optB88-vdW//rev-vdW-DF2 gives CH₃O(ads) on C₂H₅-precovered Ru(10-15) with a C₂H₅ areal density of 5.9 × 10^14 cm⁻² (1.35 nm² cell) (remark: the same calculation in rev-vdW-DF2 missed its lab check on clean surfaces; the layer rearranges into a higher form than its reference, and a lower one may exist; the layer has a lower arrangement that the search missed; the search may have missed a lower arrangement of the layer) a formation energy taking CH₄(g), H₂O(g) and H₂(g) as reference states of 0.77 eV and an adsorption energy difference from the bare surface (positive if weaker) of 0.88 eV.
HSE06 on r2SCAN geometries gives Mg-doped SiGe (F-43m, 7.3×10²⁰ cm⁻³, 3.12% of Si sites substituted) (ordered alloy, periodic array of neutral dopants, at the undoped r2SCAN lattice, no spin-orbit coupling) (remark: not checked against measurements; its carriers are neither clearly free nor bound) an energy of the L valley above the CBM (undoped) of 0.427 eV and a doping-induced shift of the L valley relative to the conduction band edge of 0.021 eV.
r²SCAN gives vacancy-mediated Ge diffusion in hexagonal vanadium nitride (space group No. 187) (on V's site, paired with a vacancy of V) (remark: this method missed its lab check; a structure wasn't relaxed in its final electronic state) a Q at fixed vacancy concentration of 2.09 eV.
LAK on r2SCAN geometries predicts that an O atom (bonded to 3 Ga; 2.51 Å from the defect) at an O vacancy (charge 0; the missing O was bonded to 3 Ga; nearest metals Ga at 1.4 Å, Ga at 1.5 Å, Ga at 2.8 Å, Ga at 3.2 Å and Ga at 3.3 Å) in Ga₂O₃ (amorphous) (remark: such values missed their lab check; a learned potential made the glass) has a ¹⁷O QCC (C_Q) of 5.33 MHz.
r²SCAN gives Hf at the Σ7 (321)[-111] symmetric tilt grain boundary in bcc Mo (substituting for Mo 3.6 Å from the boundary plane, one solute atom per 0.93 nm²) (remark: this method missed its lab check) an E_seg relative to a substitutional site in bulk Mo (negative if bound) of 0.04 eV.
r2SCAN+rVV10 predicts that a substrate-free film of 10 cation planes cut parallel to (110) from a halite-type AlN crystal (Fm-3m) (2×2 cell, with 2 H2O taken up on each face per 46 Å² cell) (remark: not checked against measurements; sensitive to the arrangement of H; the k-mesh can miss a band edge) has an Eea relative to the bulk conduction-band edge (mean of both sides) of -1.66 eV.
HISS predicts that a Si dangling bond (backed by two Si and one Ge, a centre of the Pb family) near the interface of SiO₂ on strained Si₀.₅Ge₀.₅(001), lattice-matched in-plane to Si (0.9 Å into the Si0.5Ge0.5 from interface 1, total charge -1, reaction: Si-H + H in a bond of the channel → bare Si + H2) (remark: one path at one site in one model; the bonds that change differ from those named; the same calculation in HSE06 missed its lab check) has an energy of the initial state relative to the neutral dangling bond alone, H2 in the gas and an electron at the conduction edge of Si0.5Ge0.5 of -0.37 eV and an energy of the transition state relative to the neutral dangling bond alone, H2 in the gas and an electron at the conduction edge of Si0.5Ge0.5 of 0.74 eV.
PBE0-D3(BJ)//ωB97X-D3(BJ) gives the metathesis reaction HfI₄ + SiH(CH₃)₃ → HfHI₃ + SiI(CH₃)₃ in the gas phase (remark: not checked against measurements; the saddle lies below the separated products) a ΔH‡ (298 K, singlet path, vs. separated reactants) of 79.4 kJ mol⁻¹.
HSE predicts that Hf on Al's site next to a vacancy of Al in alpha-Al2O3 (space group R-3c) (in its lowest form at each charge) (remark: the supercell may bias an open shell's anisotropy; not checked against measurements) has a CTL (-1/-2) referenced to the valence band edge, cell volume changed hydrostatically by -1.5% of 1.618 eV, a CTL (-1/-2) referenced to the valence band edge, cell volume changed hydrostatically by +1.5% of 1.582 eV, a defect level E(-1/-2) − Ev, (001) biaxial strain of -2% of 1.576 eV, a defect level E(-1/-2) − Ev, (001) biaxial strain of +2% of 1.424 eV, a (-1/-2) charge transition level above the VBM at -1% strain under uniaxial stress along [100], most favorable defect orientation of 1.606 eV and a (-1/-2) charge transition level above the VBM at +1% strain under uniaxial stress along [100], most favorable defect orientation of 1.569 eV.
r2SCAN + transition-state theory with a kT/h prefactor predicts that a regular zirconium–oxygen bond near the interface of monoclinic ZrO₂(001) on amorphous SiO₂ (0.3 Å into the monoclinic ZrO2 from interface 1, total charge 0, reaction: Zr-O + H2 → Zr-H + H-O) (remark: one path at one site in one model; not checked against measurements) has a log10 of the ZPE-corrected forward rate constant in s⁻¹ at 125 °C of -8.8, a log10 of the ZPE-corrected forward rate constant in s⁻¹ at 400 °C of 0.3, a log10(k_reverse [s⁻¹]) at 125 °C, incl. ZPE of 8.0 and a log10(k_reverse [s⁻¹]) at 400 °C, incl. ZPE of 10.2.
r²SCAN gives an O atom (bonded to 1 Ga and 3 Zn; 3.76 Å from the defect) at interstitial H (charge +1; as a hydroxyl; nearest metals Zn at 2.3 Å, Ga at 2.3 Å, Zn at 2.4 Å, Ga at 2.6 Å and Ga at 2.6 Å) in amorphous Ga-Zn mixed oxide with a molar Ga-to-Zn ratio of 1:1 (remark: not checked against measurements; a learned potential made the glass; without the cell's charged background, about 0.2 eV higher per unit of positive charge; with the core hole its sign may differ) an O 1s XPS binding energy shift (initial-state approximation) referenced to the mean of all O sites in the defect-free film of 0.65 eV and an initial-state O 1s core-level shift (CLS) from the same atom's binding energy in the pristine structure of 0.42 eV.
r²SCAN predicts that a Ga atom (bonded to 4 O; 3.77 Å from the defect) at interstitial H (charge +1; as a hydroxyl; nearest metals Ga at 2.3 Å, Ga at 2.6 Å, In at 2.7 Å, Zn at 3.0 Å and Ga at 3.2 Å) in amorphous InGaZnO_x (In/Ga/Zn molar ratio 1/4/1) (remark: not checked against measurements; a learned potential made the glass; without the cell's charged background, about 0.2 eV higher per unit of positive charge; with the core hole its sign may differ) has a Ga 1s XPS binding energy shift (initial-state approximation) referenced to the mean of all Ga sites in the defect-free film of -0.02 eV and an initial-state Ga 1s core-level shift (CLS) from the same atom's binding energy in the pristine structure of 0.08 eV.
LAK on r2SCAN geometries predicts that an O atom (bonded to 4 In; 3.64 Å from the defect) at an O vacancy holding one H (charge -1; as H on metal; the missing O was bonded to 3 In and 1 Ga; nearest metals In at 1.9 Å, In at 2.0 Å, Ga at 2.1 Å, In at 2.7 Å and Ga at 3.7 Å) in amorphous In-Ga mixed oxide with a molar In-to-Ga ratio of 3:1 (remark: such values missed their lab check; a learned potential made the glass; it may ionize in a larger cell; metals trap two of the electrons, and in HSE06 such forms are almost never as stable as charge +1) has a ¹⁷O QCC (C_Q) of -2.26 MHz.
r²SCAN predicts that an In atom (bonded to 5 O and 1 H; to 6 O without the defect; 1.90 Å from the defect) at interstitial H (charge -1; as H on metal; nearest metals In at 1.8 Å, In at 1.9 Å, Zn at 3.0 Å, In at 3.2 Å and Ga at 3.2 Å) in amorphous InGaZnO_x (In/Ga/Zn molar ratio 3/2/1) (remark: such values missed their lab check, which had only other elements; a learned potential made the glass; usually not the lowest form at this charge; includes a lasting rearrangement of the glass) has a nuclear quadrupole interaction constant C_Q(¹¹⁵In) of 205 MHz and an asymmetry parameter η of the electric field gradient tensor of 0.41.
RPBE ΔSCF on r2SCAN+rVV10 geometries predicts that a surface Co atom (bonded to 9 Co, and to C and 2 Co of the adsorbate; 0.1 Å above the adsorbate-free surface's top heavy atom) beside the adsorbed product of the step CCTBA → CO* + C11H10Co2O5* (CCTBA dissociates at its Co-C bond) on bare Co(0001) (coverage 1.19 per nm²) (remark: its lab check passed, but had no case like this; its calibration, in a metal, may not carry over; the product may have lower forms; about the mean of a spin-split line) has a Co 2p3/2 core-level binding energy relative to EF (calibrated against one experimental peak) of 778.23 eV.
PBEsol on r2SCAN+rVV10 geometries predicts that BaZrO₃ (perovskite, 8 f.u.) with Nd-for-Ba substitution (×2) and Ba vacancy (×1) (lowest arrangement found, stress-free, space group Pmm2, pseudocubic axes a ≤ b ≤ c) (remark: not checked against measurements) has a mean Zr Born charge Z* parallel to a of 5.80 e, a mean zirconium dynamical effective charge along the b axis of 6.00 e, a mean cc component of the Born effective charge tensor of Zr of 5.93 e, a mean O Born charge Z* parallel to a of -2.82 e, a mean oxygen dynamical effective charge along the b axis of -2.90 e and a mean cc component of the Born effective charge tensor of O of -2.88 e.
transition-state theory on HSE06-D3(BJ)//r2SCAN+rVV10 gives the reaction O-H* + GaCl3 → O-GaCl2* + HCl (first ligand exchange) on amorphous InGaZnO₄ surface with 6.9 OH groups per square nanometer (1.16 nm² cell) (remark: r2SCAN+rVV10 missed its lab check on barriers; one patch of a glass that a learned potential made; the products lie above the transition state) a log10 of the rate constant (s⁻¹) for reaction from the adsorbed state at 100 °C of -2.9, a log10 of the rate constant (s⁻¹) for reaction from the adsorbed state at 200 °C of 0.4, a log10 of the rate constant (s⁻¹) for reaction from the adsorbed state at 300 °C of 2.5 and a log10 of the rate constant (s⁻¹) for reaction from the adsorbed state at 400 °C of 4.0.
HSE gives the (La(Hf) + Si(Hf)) complex in monoclinic hafnium oxide (space group No. 14) (charge 0, spin 1/2, about C1 symmetry, nucleus: Si with 5 O at 1.67 to 1.84 Å, part of the defect, 2.99 Å from the atom with the most spin) (remark: a lower, rearranged state exists) a Voronoi spin population of the atom of -0.003 electrons, a s-orbital spin population in the atom's PAW sphere of -0.002 electrons, an atomic p spin population ρp (PAW sphere) of -0.003 electrons and a d-orbital spin population in the atom's PAW sphere of 0.001 electrons.
r²SCAN predicts that an In atom (bonded to 6 O; 2.72 Å from the defect) at interstitial H (charge -1; as a hydroxyl; nearest metals Zn at 2.5 Å, Zn at 2.6 Å, In at 2.7 Å, In at 2.7 Å and In at 2.8 Å) in amorphous In-Zn oxide (In:Zn = 5:1) (remark: not checked against measurements; a learned potential made the glass; it may ionize in a larger cell; metals trap two of the electrons, and in HSE06 such forms are almost never as stable as charge +1; without the cell's charged background, about 0.2 eV higher per unit of positive charge; with the core hole its sign may differ) has an In 1s XPS binding energy shift (initial-state approximation) referenced to the mean of all In sites in the defect-free film of -0.63 eV and an initial-state In 1s core-level shift (CLS) from the same atom's binding energy in the pristine structure of 0.10 eV.
HSE06 on r2SCAN geometries gives an O atom (bonded to 1 In and 2 Ga; 3.23 Å from the defect) at an O vacancy (charge +2; the missing O was bonded to 1 In and 2 Ga; nearest metals Ga at 2.0 Å, In at 2.4 Å, Ga at 3.0 Å, Ga at 3.1 Å and Ga at 3.2 Å) in amorphous In-Ga-Zn oxide (In:Ga:Zn = 1:2:1) (remark: such values missed their lab check; a learned potential made the glass) a ¹⁷O QCC (C_Q) of 4.41 MHz.
r²SCAN predicts that Agᵢ in cubic zirconium carbide (space group No. 225) (remark: not checked against measurements; it pushes an atom of C off its site) has an Ag defect formation energy (reference: elemental bulk Ag) of 7.25 eV.
r²SCAN predicts that N(B) in cubic boron nitride (space group No. 216) (charge 0, C3v symmetry) has an interatomic distance d_N–N from the defect N, averaged over 3 adjacent N atoms of 1.440 Å and a total spin moment m_spin of 0 μB.
ωB97M-V//ωB97X-D3(BJ) gives gaseous VPhCl2 (name: dichloro(phenyl)vanadium) (remark: not checked against measurements) an IE_ad (rearranged cation structure) of 8.12 eV.
r2SCAN+rVV10 gives a loss peak (mostly the antisymmetric C-H stretch of CH2 bonded to two C) in the infrared difference spectrum (after less before, reacting groups only, field normal to the surface, 20 cm-1 line width) of the step O-Ru(EtCp)* + N2H4 → O-Ru(NHNH2)* + EtCpH (earlier: Ru(EtCp)(dmpd) binds at O-H and loses dmpd as Hdmpd; dmpd = 2,4-dimethylpentadienyl) on hydroxylated (101) face of α-cristobalite SiO₂ with 4.9 OH nm⁻² present as single silanols (1.6 nm² cell) (remark: not checked against measurements; the product may have lower forms) an integrated IR intensity of a single line as high as the loss peak, per cell of 4.3 km/mol.
r2SCAN+rVV10 predicts that a perovskite cell of 8 SrTiO₃ units with co-substitution of 6 Sr by Nd and 6 Ti by Al (one quasi-random cell, stress-free, space group Amm2, pseudocubic axes a ≤ b ≤ c) (remark: this method missed its lab check; omits the quantum motion that keeps real SrTiO3 non-polar) has a soft-mode frequency (E ∥ a) of 175 cm⁻¹, a polar soft-mode frequency ωSM along b of 160 cm⁻¹, a frequency of the soft mode polarized along c of 160 cm⁻¹, a soft-mode fraction of the ionic dielectric constant along a of 0.31, a soft-mode fraction of the ionic dielectric constant along b of 0.23 and a fraction of the c-axis ionic permittivity due to the soft mode of 0.23.
HSE gives a bismuth dopant on an aluminum site in rhombohedral perovskite LaAlO3 (net spin 0 μB at charge +2 and 1 μB at charge +1) (remark: one charge is never the lowest (negative U)) a (2+/+) defect level above the top of the valence band of 3.05 eV and a (2+/+) defect level below the bottom of the conduction band of 2.42 eV.
PBE0-D3(BJ)/SMD//B3LYP-D4 predicts that the oxidation of the Si-Si bond in the SiF₃-Si(GeH₃)₃ cluster (a model for SiGe) by the HO₂⁻ anion in aqueous medium (3 further explicit waters, etchant at 1 mol/L, a second alternative to the lowest path found, multistep oxidation) (remark: this method missed its lab check; rough, as a constrained structure stands in for a saddle) has a largest free energy barrier at 25 °C measured from the reactants or any preceding minimum of 70.7 kJ mol⁻¹.
HSE06 + a hydrogenic model with r2SCAN's band mass predicts that interstitial K in In3AlAs4 (space group P-43m) (an ordered alloy) (remark: a lower state may be missing; spin-orbit coupling matters here, and is left out; this method missed its lab check) has a (+/0) defect level above the top of the valence band of 1.04 eV and a (+/0) defect level below the bottom of the conduction band of 0.00 eV.
PBEsol ΔSCF on HSE06 geometries gives a Ga atom (bonded to 4 O at 1.83 to 1.90 Å; 3.0 Å from the defect's centre; 3.5 Å into the amorphous InGaZn4O7 from the interface) at an O vacancy (charge +2; 1.0 Å into the amorphous InGaZn4O7 from the interface) in a stack of amorphous Al₂O₃ film on amorphous InGaZn₄O₇ (remark: atoms' shifts narrowly missed their lab check; one small model of the interface; includes a wider rearrangement of the stack) a ΔEB(Ga 2p) referenced to the average line position inside the a-InGaZn₄O₇ layer without the defect of 0.27 eV, a ΔE_init(Ga 2p) relative to the mean binding energy inside defect-free a-InGaZn₄O₇ of 0.31 eV and a final-state contribution to the Ga 2p core-level shift relative to the mean line inside defect-free amorphous InGaZn₄O₇ of -0.04 eV.
optB88-vdW on rev-vdW-DF2 geometries predicts that an ordered monolayer of the thiol C11H22S (R-SH → RS* + ½ H2, R = undec-10-enyl) on adsorbate-free Rh(111) surface (4.6 molecules per nm², 2 per cell) (remark: not checked against measurements) has a reaction energy per molecule relative to the uncoated surface and gas-phase molecules (negative = favorable) of -3.07 eV.
HSE predicts that a-In-Ga-Sn-O (In:Ga:Sn = 1:1:1) containing an H_i defect (mean over sites) (remark: a learned potential made the glass; not checked against measurements; some of its traps are shallow in r2SCAN, and may ionise in a larger cell) has an energy of a hydroxyl group with two neighbouring trapped electrons, referenced to the hydride (net charge -1) of -1.07 eV.
harmonic transition-state theory on r2SCAN+rVV10//rev-vdW-DF2 gives the reaction Sc(MeCp)3* → Sc(cyclo[C(CH2)CHCHCHCH])(MeCp)2* + H* on Al/Sc-terminated Al3Sc(111) precovered with 6.9 CH3 per nm² (2.03 nm² cell) (remark: the same calculation in rev-vdW-DF2 missed its lab check on clean surfaces' barriers; the surface itself rearranges; the layer rearranges into a higher form than its reference, and a lower one may exist; may be too fast, as any rise to the separated fragments isn't counted) a log10 of the forward rate constant in s⁻¹ at 200 °C of -1.9, a log10 of the forward rate constant in s⁻¹ at 300 °C of 0.5, a log10 of the forward rate constant in s⁻¹ at 400 °C of 2.2 and a log10 of the reactive sticking probability at 300 °C, assuming no blocking by the layer of -13.3.